We ran r²SCAN on Pd5Ga6 (space group Immm) and found that its CIE L* is 81, its redness (a*) is 0.00, its colour coordinate b* is 6 and its C*_ab is 6. When Te (space group Pm-3m) is calculated with r2SCAN+rVV10, the CIE L* is 99, the redness (a*) is 0.00, the colour coordinate b* is 0.00 and the C*_ab is 0.00.